Formula; Space group; Functional; Mean atomic volume [Å³/atom]
BaTi3O6; P4/mmm; PBE; 12.2